Calculated properties

RuZr₂Ta₂ (space group #139) / HSE / computed E_gap: 0.00 eV
HfRuI4Br2 (space group C2/m) / HSE06+D3 / computed E_gap: 2.55 eV
ordered Mg₀.₂₅Cd₀.₇₅Te (space group #38) / HSE / computed E_gap: 1.85 eV
Sr6STeSe4 (space group C2/m), on the lattice of Ba6STeSe4 / HSE / computed E_gap: 3.04 eV
PtNaPS₂O₂ (space group #46) / DD-RSH-CAM / computed E_gap: 4.91 eV
ZrHfN (space group #156) / MS2 / computed E_gap: 0.00 eV
Al4Pt2GaSi (space group P-6m2) / HISS / computed E_gap: 0.00 eV
NiScC₂ (space group #129) / optB88-vdW / computed E_gap: 0.00 eV
β-molybdenum digermanide (space group #139), +1.5% [001]/[100] shear strain / r²SCAN / computed E_gap: 0.00 eV [experiment: unstrained MoGe2 (phase not stated): band gap = 0 eV (metallic, no gap)]
Hf₄SiC₂As (space group #187), with the lattice vectors of Ti₄SiC₂As / rev-vdW-DF2 / computed E_gap: 0.00 eV
Ga₂MgS₃Se (space group #1) / DFT-LDA / computed E_gap: 2.30 eV
BiTaNa₂O₆ (space group #146), (101̄0) plane strained biaxially by +1.6% / HSE / computed E_gap: 2.50 eV